First-principles data

With ωB97X-D3(BJ), we obtain for gaseous As4⁺ (doublet, cation of: tetraarsenic) a shortest As-As bond length of 2.359 Å and a longest As-As bond length of 2.572 Å.